Relaxed structures from a DFT study of these cases:
- a 2-atom Re cluster on bare wurtzite ZnO(10-10)
- a single Re adatom on bare wurtzite ZnO(10-10)
- a 3-atom Re cluster on bare wurtzite ZnO(10-10)
- a 4-atom Re cluster on bare wurtzite ZnO(10-10)
- a 5-atom Re cluster on bare wurtzite ZnO(10-10)
- a 6-atom Re cluster on bare wurtzite ZnO(10-10)

They can include metastable forms and reference structures, such as a clean host or a free molecule. Learned potentials proposed many of the starting structures, and made any amorphous part.

A slab (O64Re5Zn64, net moment 3 μB), relaxed in r2SCAN+rVV10 with the first 64 atoms held:
133
Lattice="12.9027 0 0 0 10.3924 0 0 0 27.8" pbc="T T F"
O 1.607 1.972 2
O 4.833 1.972 2
O 8.059 1.972 2
O 11.284 1.972 2
O 1.607 7.168 2
O 4.833 7.168 2
O 8.059 7.168 2
O 11.284 7.168 2
Zn 1.607 0.163 2.344
Zn 4.833 0.163 2.344
Zn 8.059 0.163 2.344
Zn 11.284 0.163 2.344
Zn 1.607 5.359 2.344
Zn 4.833 5.359 2.344
Zn 8.059 5.359 2.344
Zn 11.284 5.359 2.344
Zn 3.22 2.578 2.815
Zn 6.446 2.578 2.815
Zn 9.671 2.578 2.815
Zn 12.897 2.578 2.815
Zn 3.22 7.774 2.815
Zn 6.446 7.774 2.815
Zn 9.671 7.774 2.815
Zn 12.897 7.774 2.815
O 3.22 4.541 2.964
O 6.446 4.541 2.964
O 9.671 4.541 2.964
O 12.897 4.541 2.964
O 3.22 9.737 2.964
O 6.446 9.737 2.964
O 9.671 9.737 2.964
O 12.897 9.737 2.964
O 3.22 1.941 4.765
O 6.446 1.941 4.765
O 9.671 1.941 4.765
O 12.897 1.941 4.765
O 3.22 7.137 4.765
O 6.446 7.137 4.765
O 9.671 7.137 4.765
O 12.897 7.137 4.765
Zn 3.22 5.179 4.878
Zn 6.446 5.179 4.878
Zn 9.671 5.179 4.878
Zn 12.897 5.179 4.878
Zn 3.22 10.376 4.878
Zn 6.446 10.376 4.878
Zn 9.671 10.376 4.878
Zn 12.897 10.376 4.878
Zn 1.607 2.556 5.675
Zn 4.833 2.556 5.675
Zn 8.059 2.556 5.675
Zn 11.284 2.556 5.675
Zn 1.607 7.752 5.675
Zn 4.833 7.752 5.675
Zn 8.059 7.752 5.675
Zn 11.284 7.752 5.675
O 1.607 4.53 5.758
O 4.833 4.53 5.758
O 8.059 4.53 5.758
O 11.284 4.53 5.758
O 1.607 9.726 5.758
O 4.833 9.726 5.758
O 8.059 9.726 5.758
O 11.284 9.726 5.758
O 1.557 1.941 7.55
O 4.883 1.941 7.55
O 1.617 7.104 7.546
O 4.824 7.104 7.546
O 8.042 1.964 7.581
O 11.3 1.964 7.581
Zn 1.606 5.135 7.639
Zn 4.834 5.135 7.639
O 8.042 7.125 7.565
O 11.301 7.125 7.565
Zn 1.549 10.373 7.603
Zn 4.891 10.373 7.603
Zn 8.091 10.383 7.617
Zn 11.252 10.383 7.617
Zn 8.036 5.147 7.676
Zn 11.307 5.147 7.676
Zn 3.22 7.829 8.327
Zn 3.22 2.351 8.442
Zn 9.672 7.797 8.406
O 3.22 9.817 8.433
Zn 0.012 2.645 8.518
Zn 6.428 2.645 8.518
Zn 9.671 2.556 8.49
O 3.22 4.393 8.47
O 9.672 4.519 8.549
Zn 0.028 7.713 8.508
Zn 6.412 7.714 8.508
O 6.475 9.687 8.473
O 12.868 9.687 8.472
O 9.671 9.764 8.596
O 0.036 4.608 8.668
O 6.404 4.608 8.668
O 6.498 1.903 10.341
O 12.845 1.904 10.34
O 9.672 7.091 10.293
O 3.22 7.805 10.285
Zn 6.646 10.337 10.298
Zn 12.696 10.337 10.298
O 3.22 2.038 10.398
O 9.671 1.983 10.443
Zn 3.221 4.278 10.355
O 0.063 7.239 10.419
O 6.377 7.239 10.418
Zn 3.22 9.91 10.391
Zn 9.672 5.135 10.488
Zn 9.671 0.005 10.585
Zn 0.209 5.245 10.665
Zn 6.232 5.245 10.664
Zn 8.01 2.833 11.009
Zn 11.332 2.832 11.008
Zn 8.094 7.843 10.982
Zn 11.25 7.845 10.983
O 7.984 4.659 11.285
O 11.359 4.657 11.285
O 1.51 10.079 11.311
O 4.929 10.079 11.311
O 8.069 9.669 11.359
O 11.273 9.671 11.359
Zn 1.577 1.684 11.455
Zn 4.863 1.685 11.455
Re 3.219 6.691 11.771
Zn 1.037 8.281 11.881
Zn 5.402 8.281 11.879
Re 1.928 4.372 12.58
Re 4.513 4.372 12.58
O 1.295 2.762 13.063
O 5.143 2.762 13.064
Re 1.832 6.477 13.58
Re 4.605 6.478 13.58

A slab (O64Re5Zn64, net moment 3 μB), relaxed in r2SCAN+rVV10 with the first 64 atoms held:
133
Lattice="12.9027 0 0 0 10.3924 0 0 0 27.8" pbc="T T F"
O 1.607 1.972 2
O 4.833 1.972 2
O 8.059 1.972 2
O 11.284 1.972 2
O 1.607 7.168 2
O 4.833 7.168 2
O 8.059 7.168 2
O 11.284 7.168 2
Zn 1.607 0.163 2.344
Zn 4.833 0.163 2.344
Zn 8.059 0.163 2.344
Zn 11.284 0.163 2.344
Zn 1.607 5.359 2.344
Zn 4.833 5.359 2.344
Zn 8.059 5.359 2.344
Zn 11.284 5.359 2.344
Zn 3.22 2.578 2.815
Zn 6.446 2.578 2.815
Zn 9.671 2.578 2.815
Zn 12.897 2.578 2.815
Zn 3.22 7.774 2.815
Zn 6.446 7.774 2.815
Zn 9.671 7.774 2.815
Zn 12.897 7.774 2.815
O 3.22 4.541 2.964
O 6.446 4.541 2.964
O 9.671 4.541 2.964
O 12.897 4.541 2.964
O 3.22 9.737 2.964
O 6.446 9.737 2.964
O 9.671 9.737 2.964
O 12.897 9.737 2.964
O 3.22 1.941 4.765
O 6.446 1.941 4.765
O 9.671 1.941 4.765
O 12.897 1.941 4.765
O 3.22 7.137 4.765
O 6.446 7.137 4.765
O 9.671 7.137 4.765
O 12.897 7.137 4.765
Zn 3.22 5.179 4.878
Zn 6.446 5.179 4.878
Zn 9.671 5.179 4.878
Zn 12.897 5.179 4.878
Zn 3.22 10.376 4.878
Zn 6.446 10.376 4.878
Zn 9.671 10.376 4.878
Zn 12.897 10.376 4.878
Zn 1.607 2.556 5.675
Zn 4.833 2.556 5.675
Zn 8.059 2.556 5.675
Zn 11.284 2.556 5.675
Zn 1.607 7.752 5.675
Zn 4.833 7.752 5.675
Zn 8.059 7.752 5.675
Zn 11.284 7.752 5.675
O 1.607 4.53 5.758
O 4.833 4.53 5.758
O 8.059 4.53 5.758
O 11.284 4.53 5.758
O 1.607 9.726 5.758
O 4.833 9.726 5.758
O 8.059 9.726 5.758
O 11.284 9.726 5.758
O 4.828 1.934 7.539
O 8.085 1.94 7.549
Zn 1.53 0 7.581
O 1.602 1.959 7.569
O 11.279 1.958 7.62
Zn 1.593 5.175 7.635
Zn 4.838 5.183 7.625
Zn 8.087 5.161 7.636
O 8.062 7.142 7.577
O 11.294 7.13 7.573
O 1.632 7.154 7.59
O 4.825 7.151 7.554
Zn 4.815 10.361 7.614
Zn 8.1 10.377 7.601
Zn 11.28 10.385 7.63
Zn 11.284 5.133 7.654
Zn 3.237 2.693 8.428
Zn 6.45 2.651 8.407
O 3.14 9.676 8.415
O 6.477 9.675 8.43
Zn 0.024 2.589 8.547
O 3.221 4.639 8.546
O 6.454 4.602 8.522
Zn 6.418 7.706 8.5
Zn 0.009 7.752 8.461
Zn 9.677 7.759 8.456
Zn 9.628 2.564 8.575
O 9.675 4.527 8.564
O -0.001 4.551 8.563
Zn 3.265 7.706 8.561
O 9.68 9.732 8.584
O 12.883 9.729 8.596
Zn 3.009 0.158 10.108
Zn 6.507 0.061 10.182
O 3.271 2.041 10.249
O 6.506 1.954 10.195
O 0.045 7.098 10.394
O 6.355 7.118 10.41
O 9.684 7.069 10.37
Zn 9.769 0.026 10.457
Zn 12.763 0.022 10.465
O 0.032 1.946 10.453
O 9.592 1.952 10.513
Zn 9.634 5.043 10.528
Zn 0.061 5.06 10.532
Zn 3.262 5.07 10.546
Zn 6.429 5.075 10.5
O 3.362 7.135 10.509
O 4.72 9.815 10.75
Zn 11.274 2.736 11.033
Zn 8.029 7.684 10.998
Zn 1.687 7.774 11.012
Zn 11.302 7.848 10.998
Zn 4.908 2.542 11.323
O 1.649 4.438 11.337
O 4.858 4.43 11.326
O 8.031 4.474 11.342
O 11.3 4.566 11.325
O 8.123 9.618 11.282
O 1.522 9.68 11.397
O 11.268 9.667 11.373
Zn 1.771 2.551 11.509
Zn 7.845 2.577 11.545
Zn 4.918 7.848 11.581
Re 4.53 0.106 12.576
Re 2.27 0.283 12.899
Re 7.219 10.126 12.956
Re 6.127 1.631 13.572
Re 5.603 8.927 13.973

A slab (O64Re5Zn64, net moment 1 μB), relaxed in r2SCAN+rVV10 with the first 64 atoms held:
133
Lattice="12.9027 0 0 0 10.3924 0 0 0 27.8" pbc="T T F"
O 1.607 1.972 2
O 4.833 1.972 2
O 8.059 1.972 2
O 11.284 1.972 2
O 1.607 7.168 2
O 4.833 7.168 2
O 8.059 7.168 2
O 11.284 7.168 2
Zn 1.607 0.163 2.344
Zn 4.833 0.163 2.344
Zn 8.059 0.163 2.344
Zn 11.284 0.163 2.344
Zn 1.607 5.359 2.344
Zn 4.833 5.359 2.344
Zn 8.059 5.359 2.344
Zn 11.284 5.359 2.344
Zn 3.22 2.578 2.815
Zn 6.446 2.578 2.815
Zn 9.671 2.578 2.815
Zn 12.897 2.578 2.815
Zn 3.22 7.774 2.815
Zn 6.446 7.774 2.815
Zn 9.671 7.774 2.815
Zn 12.897 7.774 2.815
O 3.22 4.541 2.964
O 6.446 4.541 2.964
O 9.671 4.541 2.964
O 12.897 4.541 2.964
O 3.22 9.737 2.964
O 6.446 9.737 2.964
O 9.671 9.737 2.964
O 12.897 9.737 2.964
O 3.22 1.941 4.765
O 6.446 1.941 4.765
O 9.671 1.941 4.765
O 12.897 1.941 4.765
O 3.22 7.137 4.765
O 6.446 7.137 4.765
O 9.671 7.137 4.765
O 12.897 7.137 4.765
Zn 3.22 5.179 4.878
Zn 6.446 5.179 4.878
Zn 9.671 5.179 4.878
Zn 12.897 5.179 4.878
Zn 3.22 10.376 4.878
Zn 6.446 10.376 4.878
Zn 9.671 10.376 4.878
Zn 12.897 10.376 4.878
Zn 1.607 2.556 5.675
Zn 4.833 2.556 5.675
Zn 8.059 2.556 5.675
Zn 11.284 2.556 5.675
Zn 1.607 7.752 5.675
Zn 4.833 7.752 5.675
Zn 8.059 7.752 5.675
Zn 11.284 7.752 5.675
O 1.607 4.53 5.758
O 4.833 4.53 5.758
O 8.059 4.53 5.758
O 11.284 4.53 5.758
O 1.607 9.726 5.758
O 4.833 9.726 5.758
O 8.059 9.726 5.758
O 11.284 9.726 5.758
O 1.633 7.105 7.544
O 4.808 7.105 7.544
O 8.029 7.106 7.517
O 11.315 7.106 7.517
O 1.601 1.925 7.583
O 4.84 1.925 7.582
O 8.069 1.957 7.585
O 11.274 1.957 7.585
Zn 1.607 5.132 7.642
Zn 4.833 5.132 7.642
Zn 8.077 5.137 7.639
Zn 11.267 5.137 7.639
Zn 1.618 10.341 7.648
Zn 4.822 10.341 7.648
Zn 8.047 10.388 7.62
Zn 11.297 10.388 7.62
Zn 9.672 7.905 8.18
Zn 0.019 7.801 8.358
Zn 6.422 7.802 8.356
Zn 6.449 2.546 8.484
Zn 9.672 2.52 8.531
Zn 12.894 2.546 8.485
Zn 3.221 2.568 8.463
Zn 3.22 7.739 8.47
O 3.22 4.53 8.596
O 6.469 4.511 8.59
O 12.874 4.511 8.591
O 3.22 9.709 8.596
O 6.47 9.758 8.605
O 9.672 9.833 8.617
O 12.874 9.758 8.606
O 9.672 4.49 8.657
O 9.673 7.173 9.952
O 0.091 7.116 10.22
O 6.351 7.114 10.217
O 3.221 1.902 10.383
O 6.503 1.934 10.445
O 12.84 1.934 10.445
Zn 0.119 5.175 10.448
Zn 6.325 5.174 10.448
Zn 9.672 5.26 10.449
O 3.221 7.111 10.403
O 9.672 1.956 10.537
Zn 3.221 5.142 10.549
Zn 3.221 10.333 10.541
Zn 6.462 10.349 10.522
Zn 12.882 10.348 10.523
Zn 9.674 10.35 10.535
Zn 8.062 7.642 10.876
Zn 11.282 7.644 10.878
Zn 1.612 2.692 11.034
Zn 4.829 2.693 11.035
Zn 1.616 7.955 11.008
Zn 4.827 7.954 11.007
Zn 8.053 2.787 11.149
Zn 11.291 2.789 11.149
O 1.613 4.508 11.396
O 4.829 4.51 11.396
O 1.578 9.764 11.385
O 4.864 9.763 11.384
O 8.076 9.627 11.532
O 11.268 9.626 11.534
O 7.966 4.66 11.577
O 11.379 4.661 11.578
Re 8.563 6.109 12.931
Re 10.78 6.109 12.931
Re 8.456 8.549 13.241
Re 10.889 8.547 13.245
Re 9.669 7.518 14.931

A slab (O64Re5Zn64, net moment 1 μB), relaxed in r2SCAN+rVV10 with the first 64 atoms held:
133
Lattice="12.9027 0 0 0 10.3924 0 0 0 27.8" pbc="T T F"
O 1.607 1.972 2
O 4.833 1.972 2
O 8.059 1.972 2
O 11.284 1.972 2
O 1.607 7.168 2
O 4.833 7.168 2
O 8.059 7.168 2
O 11.284 7.168 2
Zn 1.607 0.163 2.344
Zn 4.833 0.163 2.344
Zn 8.059 0.163 2.344
Zn 11.284 0.163 2.344
Zn 1.607 5.359 2.344
Zn 4.833 5.359 2.344
Zn 8.059 5.359 2.344
Zn 11.284 5.359 2.344
Zn 3.22 2.578 2.815
Zn 6.446 2.578 2.815
Zn 9.671 2.578 2.815
Zn 12.897 2.578 2.815
Zn 3.22 7.774 2.815
Zn 6.446 7.774 2.815
Zn 9.671 7.774 2.815
Zn 12.897 7.774 2.815
O 3.22 4.541 2.964
O 6.446 4.541 2.964
O 9.671 4.541 2.964
O 12.897 4.541 2.964
O 3.22 9.737 2.964
O 6.446 9.737 2.964
O 9.671 9.737 2.964
O 12.897 9.737 2.964
O 3.22 1.941 4.765
O 6.446 1.941 4.765
O 9.671 1.941 4.765
O 12.897 1.941 4.765
O 3.22 7.137 4.765
O 6.446 7.137 4.765
O 9.671 7.137 4.765
O 12.897 7.137 4.765
Zn 3.22 5.179 4.878
Zn 6.446 5.179 4.878
Zn 9.671 5.179 4.878
Zn 12.897 5.179 4.878
Zn 3.22 10.376 4.878
Zn 6.446 10.376 4.878
Zn 9.671 10.376 4.878
Zn 12.897 10.376 4.878
Zn 1.607 2.556 5.675
Zn 4.833 2.556 5.675
Zn 8.059 2.556 5.675
Zn 11.284 2.556 5.675
Zn 1.607 7.752 5.675
Zn 4.833 7.752 5.675
Zn 8.059 7.752 5.675
Zn 11.284 7.752 5.675
O 1.607 4.53 5.758
O 4.833 4.53 5.758
O 8.059 4.53 5.758
O 11.284 4.53 5.758
O 1.607 9.726 5.758
O 4.833 9.726 5.758
O 8.059 9.726 5.758
O 11.284 9.726 5.758
O 1.578 7.104 7.515
O 4.859 7.104 7.515
O 8.086 7.103 7.54
O 11.255 7.103 7.54
O 8.053 1.924 7.581
O 11.289 1.924 7.581
O 1.62 1.957 7.584
O 4.819 1.957 7.584
Zn 1.629 5.135 7.643
Zn 4.81 5.135 7.643
Zn 8.057 5.132 7.643
Zn 11.285 5.132 7.643
Zn 8.07 10.339 7.649
Zn 11.273 10.339 7.649
Zn 1.597 10.387 7.623
Zn 4.842 10.387 7.623
Zn 3.218 7.909 8.182
Zn 6.471 7.804 8.347
Zn 12.87 7.804 8.347
Zn 3.22 2.516 8.537
Zn 6.442 2.541 8.482
Zn 12.9 2.541 8.483
Zn 9.671 2.57 8.461
Zn 9.67 7.733 8.475
O 0.018 4.505 8.586
O 6.421 4.505 8.586
O 9.671 4.531 8.595
O 9.671 9.704 8.591
O 0.017 9.759 8.601
O 3.22 9.837 8.622
O 6.423 9.759 8.6
O 3.22 4.489 8.673
O 3.216 7.179 9.952
O 6.553 7.108 10.197
O 12.783 7.108 10.196
O 0.055 1.928 10.442
O 6.384 1.928 10.442
O 9.671 1.899 10.377
Zn 6.573 5.175 10.442
Zn 12.767 5.175 10.442
O 9.668 7.108 10.407
O 3.219 1.943 10.541
Zn 3.219 5.278 10.463
Zn 0.023 10.337 10.53
Zn 6.416 10.337 10.528
Zn 9.671 10.329 10.534
Zn 9.67 5.14 10.551
Zn 3.219 10.323 10.561
Zn 1.592 7.64 10.868
Zn 4.839 7.641 10.866
Zn 8.06 2.682 11.03
Zn 11.282 2.681 11.029
Zn 8.06 7.955 11.008
Zn 11.276 7.955 11.007
Zn 1.604 2.791 11.135
Zn 4.835 2.789 11.134
O 8.062 4.498 11.39
O 11.278 4.497 11.39
O 8.029 9.765 11.376
O 11.312 9.765 11.376
O 1.618 9.605 11.526
O 4.822 9.604 11.522
O 1.503 4.659 11.576
O 4.938 4.656 11.582
Re 2.08 6.108 12.935
Re 4.365 6.105 12.934
Re 1.968 8.465 13.249
Re 4.478 8.467 13.252
Re 3.228 7.493 14.923

A slab (O64Re5Zn64, net moment 3 μB), relaxed in r2SCAN+rVV10 with the first 64 atoms held:
133
Lattice="12.9027 0 0 0 10.3924 0 0 0 27.8" pbc="T T F"
O 1.607 1.972 2
O 4.833 1.972 2
O 8.059 1.972 2
O 11.284 1.972 2
O 1.607 7.168 2
O 4.833 7.168 2
O 8.059 7.168 2
O 11.284 7.168 2
Zn 1.607 0.163 2.344
Zn 4.833 0.163 2.344
Zn 8.059 0.163 2.344
Zn 11.284 0.163 2.344
Zn 1.607 5.359 2.344
Zn 4.833 5.359 2.344
Zn 8.059 5.359 2.344
Zn 11.284 5.359 2.344
Zn 3.22 2.578 2.815
Zn 6.446 2.578 2.815
Zn 9.671 2.578 2.815
Zn 12.897 2.578 2.815
Zn 3.22 7.774 2.815
Zn 6.446 7.774 2.815
Zn 9.671 7.774 2.815
Zn 12.897 7.774 2.815
O 3.22 4.541 2.964
O 6.446 4.541 2.964
O 9.671 4.541 2.964
O 12.897 4.541 2.964
O 3.22 9.737 2.964
O 6.446 9.737 2.964
O 9.671 9.737 2.964
O 12.897 9.737 2.964
O 3.22 1.941 4.765
O 6.446 1.941 4.765
O 9.671 1.941 4.765
O 12.897 1.941 4.765
O 3.22 7.137 4.765
O 6.446 7.137 4.765
O 9.671 7.137 4.765
O 12.897 7.137 4.765
Zn 3.22 5.179 4.878
Zn 6.446 5.179 4.878
Zn 9.671 5.179 4.878
Zn 12.897 5.179 4.878
Zn 3.22 10.376 4.878
Zn 6.446 10.376 4.878
Zn 9.671 10.376 4.878
Zn 12.897 10.376 4.878
Zn 1.607 2.556 5.675
Zn 4.833 2.556 5.675
Zn 8.059 2.556 5.675
Zn 11.284 2.556 5.675
Zn 1.607 7.752 5.675
Zn 4.833 7.752 5.675
Zn 8.059 7.752 5.675
Zn 11.284 7.752 5.675
O 1.607 4.53 5.758
O 4.833 4.53 5.758
O 8.059 4.53 5.758
O 11.284 4.53 5.758
O 1.607 9.726 5.758
O 4.833 9.726 5.758
O 8.059 9.726 5.758
O 11.284 9.726 5.758
O 1.624 7.104 7.55
O 4.816 7.104 7.55
O 1.572 1.953 7.557
O 4.869 1.953 7.557
O 8.041 1.965 7.58
O 11.302 1.965 7.58
Zn 1.6 5.136 7.631
Zn 4.839 5.136 7.631
O 8.04 7.126 7.564
O 11.302 7.126 7.564
Zn 1.554 10.385 7.601
Zn 4.886 10.385 7.601
Zn 8.089 10.384 7.617
Zn 11.253 10.384 7.617
Zn 8.039 5.148 7.674
Zn 11.304 5.148 7.674
Zn 3.22 7.846 8.343
Zn 9.671 7.8 8.401
O 3.22 9.817 8.424
Zn 3.22 2.349 8.507
Zn 0.016 2.641 8.515
Zn 6.424 2.642 8.515
Zn 9.671 2.551 8.488
O 3.22 4.39 8.465
O 9.671 4.515 8.546
Zn 0.032 7.721 8.502
Zn 6.408 7.72 8.502
O 6.471 9.692 8.468
O 12.872 9.693 8.469
O 9.671 9.766 8.593
O 0.034 4.606 8.66
O 6.406 4.606 8.66
O 6.5 1.904 10.34
O 12.843 1.904 10.34
Zn 3.217 4.461 10.326
O 9.67 7.087 10.284
O 3.219 7.854 10.305
Zn 6.645 10.334 10.298
Zn 12.698 10.334 10.298
O 3.22 1.836 10.404
O 9.672 1.979 10.443
O 0.059 7.235 10.411
O 6.381 7.236 10.411
Zn 3.22 10.005 10.391
Zn 9.671 5.132 10.483
Zn 9.672 0.001 10.585
Zn 0.199 5.244 10.644
Zn 6.242 5.245 10.644
Zn 8.013 2.831 11.006
Zn 11.33 2.832 11.005
Zn 8.095 7.841 10.977
Zn 11.246 7.838 10.976
O 7.986 4.656 11.283
O 11.356 4.658 11.283
O 1.487 10.067 11.334
O 4.953 10.066 11.334
O 8.072 9.665 11.358
O 11.271 9.663 11.357
Zn 1.565 1.675 11.467
Zn 4.875 1.675 11.468
Re 3.22 6.738 11.778
Zn 1.016 8.279 11.882
Zn 5.424 8.28 11.884
Re 1.928 4.377 12.543
Re 4.512 4.378 12.542
O 1.298 2.778 13.054
O 5.142 2.778 13.054
Re 1.825 6.463 13.572
Re 4.615 6.463 13.573

A slab (O64Re5Zn64, net moment 3 μB), relaxed in PBEsol with the first 64 atoms held:
133
Lattice="12.9027 0 0 0 10.3924 0 0 0 27.8" pbc="T T F"
O 1.607 1.972 2
O 4.833 1.972 2
O 8.059 1.972 2
O 11.284 1.972 2
O 1.607 7.168 2
O 4.833 7.168 2
O 8.059 7.168 2
O 11.284 7.168 2
Zn 1.607 0.163 2.344
Zn 4.833 0.163 2.344
Zn 8.059 0.163 2.344
Zn 11.284 0.163 2.344
Zn 1.607 5.359 2.344
Zn 4.833 5.359 2.344
Zn 8.059 5.359 2.344
Zn 11.284 5.359 2.344
Zn 3.22 2.578 2.815
Zn 6.446 2.578 2.815
Zn 9.671 2.578 2.815
Zn 12.897 2.578 2.815
Zn 3.22 7.774 2.815
Zn 6.446 7.774 2.815
Zn 9.671 7.774 2.815
Zn 12.897 7.774 2.815
O 3.22 4.541 2.964
O 6.446 4.541 2.964
O 9.671 4.541 2.964
O 12.897 4.541 2.964
O 3.22 9.737 2.964
O 6.446 9.737 2.964
O 9.671 9.737 2.964
O 12.897 9.737 2.964
O 3.22 1.941 4.765
O 6.446 1.941 4.765
O 9.671 1.941 4.765
O 12.897 1.941 4.765
O 3.22 7.137 4.765
O 6.446 7.137 4.765
O 9.671 7.137 4.765
O 12.897 7.137 4.765
Zn 3.22 5.179 4.878
Zn 6.446 5.179 4.878
Zn 9.671 5.179 4.878
Zn 12.897 5.179 4.878
Zn 3.22 10.376 4.878
Zn 6.446 10.376 4.878
Zn 9.671 10.376 4.878
Zn 12.897 10.376 4.878
Zn 1.607 2.556 5.675
Zn 4.833 2.556 5.675
Zn 8.059 2.556 5.675
Zn 11.284 2.556 5.675
Zn 1.607 7.752 5.675
Zn 4.833 7.752 5.675
Zn 8.059 7.752 5.675
Zn 11.284 7.752 5.675
O 1.607 4.53 5.758
O 4.833 4.53 5.758
O 8.059 4.53 5.758
O 11.284 4.53 5.758
O 1.607 9.726 5.758
O 4.833 9.726 5.758
O 8.059 9.726 5.758
O 11.284 9.726 5.758
O 4.828 1.932 7.539
Zn 1.53 0.001 7.584
O 8.086 1.937 7.551
O 1.6 1.961 7.571
O 11.278 1.956 7.622
Zn 1.592 5.175 7.64
Zn 4.84 5.183 7.629
Zn 8.086 5.158 7.642
O 8.06 7.14 7.581
O 11.295 7.127 7.576
O 1.634 7.154 7.594
O 4.827 7.154 7.563
Zn 4.819 10.358 7.621
Zn 8.096 10.372 7.61
Zn 11.279 10.382 7.635
Zn 11.283 5.13 7.659
Zn 6.451 2.643 8.414
Zn 3.237 2.695 8.425
O 3.138 9.68 8.43
O 6.453 4.596 8.533
Zn 0.009 7.749 8.47
Zn 6.421 7.703 8.518
Zn 9.677 7.752 8.466
O 6.478 9.675 8.459
Zn 0.021 2.588 8.552
Zn 9.627 2.559 8.582
O 9.675 4.524 8.574
O -0.001 4.551 8.573
O 3.222 4.642 8.554
Zn 3.265 7.706 8.575
O 9.68 9.727 8.594
O 12.885 9.727 8.606
Zn 3.004 0.178 10.119
Zn 6.501 0.049 10.223
O 6.502 1.944 10.201
O 3.27 2.058 10.252
O 0.044 7.089 10.408
O 6.357 7.106 10.432
O 9.69 7.053 10.382
Zn 9.776 0.023 10.469
Zn 12.754 0.025 10.469
O 0.031 1.945 10.462
O 9.584 1.945 10.524
Zn 0.059 5.047 10.549
Zn 9.634 5.029 10.546
Zn 6.434 5.062 10.518
O 3.37 7.123 10.528
Zn 3.262 5.056 10.56
O 4.698 9.802 10.759
Zn 11.266 2.739 11.022
Zn 8.034 7.679 11.003
Zn 1.692 7.755 11.011
Zn 11.301 7.858 10.993
Zn 4.908 2.539 11.333
O 8.162 9.597 11.332
O 1.648 4.436 11.362
O 4.86 4.428 11.35
O 8.033 4.463 11.368
O 11.3 4.562 11.352
O 11.274 9.669 11.396
Zn 1.77 2.55 11.529
O 1.506 9.659 11.451
Zn 7.833 2.567 11.563
Zn 4.923 7.844 11.612
Re 4.494 0.121 12.568
Re 2.24 0.303 12.882
Re 7.178 10.123 12.945
Re 6.109 1.639 13.564
Re 5.55 8.946 13.977

A slab (O64Re5Zn64, net moment 3 μB), relaxed in rev-vdW-DF2 with the first 64 atoms held:
133
Lattice="12.9027 0 0 0 10.3924 0 0 0 27.8" pbc="T T F"
O 1.607 1.972 2
O 4.833 1.972 2
O 8.059 1.972 2
O 11.284 1.972 2
O 1.607 7.168 2
O 4.833 7.168 2
O 8.059 7.168 2
O 11.284 7.168 2
Zn 1.607 0.163 2.344
Zn 4.833 0.163 2.344
Zn 8.059 0.163 2.344
Zn 11.284 0.163 2.344
Zn 1.607 5.359 2.344
Zn 4.833 5.359 2.344
Zn 8.059 5.359 2.344
Zn 11.284 5.359 2.344
Zn 3.22 2.578 2.815
Zn 6.446 2.578 2.815
Zn 9.671 2.578 2.815
Zn 12.897 2.578 2.815
Zn 3.22 7.774 2.815
Zn 6.446 7.774 2.815
Zn 9.671 7.774 2.815
Zn 12.897 7.774 2.815
O 3.22 4.541 2.964
O 6.446 4.541 2.964
O 9.671 4.541 2.964
O 12.897 4.541 2.964
O 3.22 9.737 2.964
O 6.446 9.737 2.964
O 9.671 9.737 2.964
O 12.897 9.737 2.964
O 3.22 1.941 4.765
O 6.446 1.941 4.765
O 9.671 1.941 4.765
O 12.897 1.941 4.765
O 3.22 7.137 4.765
O 6.446 7.137 4.765
O 9.671 7.137 4.765
O 12.897 7.137 4.765
Zn 3.22 5.179 4.878
Zn 6.446 5.179 4.878
Zn 9.671 5.179 4.878
Zn 12.897 5.179 4.878
Zn 3.22 10.376 4.878
Zn 6.446 10.376 4.878
Zn 9.671 10.376 4.878
Zn 12.897 10.376 4.878
Zn 1.607 2.556 5.675
Zn 4.833 2.556 5.675
Zn 8.059 2.556 5.675
Zn 11.284 2.556 5.675
Zn 1.607 7.752 5.675
Zn 4.833 7.752 5.675
Zn 8.059 7.752 5.675
Zn 11.284 7.752 5.675
O 1.607 4.53 5.758
O 4.833 4.53 5.758
O 8.059 4.53 5.758
O 11.284 4.53 5.758
O 1.607 9.726 5.758
O 4.833 9.726 5.758
O 8.059 9.726 5.758
O 11.284 9.726 5.758
O 4.826 1.939 7.569
O 8.082 1.939 7.576
O 1.601 1.961 7.595
O 11.28 1.958 7.645
O 8.061 7.142 7.602
O 11.296 7.131 7.598
O 1.633 7.155 7.615
O 4.827 7.152 7.581
Zn 1.535 10.38 7.609
Zn 4.82 10.355 7.638
Zn 8.094 10.362 7.634
Zn 8.084 5.149 7.665
Zn 11.284 5.123 7.682
Zn 1.593 5.165 7.664
Zn 4.838 5.169 7.652
Zn 11.279 10.374 7.661
Zn 6.451 2.626 8.487
Zn 3.233 2.678 8.5
Zn 0.009 7.74 8.526
Zn 9.677 7.746 8.521
O 3.148 9.676 8.482
O 6.472 9.678 8.515
Zn 9.628 2.549 8.634
Zn 0.022 2.577 8.61
O 9.675 4.527 8.631
O -0.001 4.555 8.634
O 3.221 4.64 8.616
O 6.452 4.594 8.591
Zn 3.266 7.69 8.626
Zn 6.42 7.692 8.569
O 9.678 9.733 8.656
O 12.887 9.732 8.665
Zn 3.016 0.16 10.185
Zn 6.489 0.039 10.296
O 6.501 1.946 10.302
O 3.252 2.052 10.352
Zn 12.759 0.019 10.548
O 0.034 1.951 10.54
O 0.044 7.104 10.484
O 6.354 7.116 10.497
O 9.694 7.067 10.454
Zn 9.765 0.014 10.552
O 9.582 1.95 10.597
Zn 9.638 5.03 10.615
Zn 0.056 5.051 10.624
Zn 3.26 5.056 10.637
Zn 6.427 5.062 10.586
O 3.368 7.13 10.596
O 4.694 9.817 10.914
Zn 8.033 7.656 11.134
Zn 11.301 7.848 11.143
Zn 11.267 2.728 11.166
Zn 1.692 7.75 11.15
Zn 4.902 2.537 11.449
O 8.131 9.603 11.441
O 4.858 4.439 11.467
O 1.644 4.458 11.483
O 8.031 4.489 11.477
O 11.299 4.571 11.469
O 11.274 9.682 11.515
O 1.539 9.684 11.552
Zn 1.759 2.558 11.666
Zn 7.845 2.576 11.683
Zn 4.92 7.8 11.741
Re 4.49 0.111 12.74
Re 2.227 0.299 13.047
Re 7.194 10.115 13.099
Re 6.126 1.643 13.723
Re 5.57 8.902 14.124
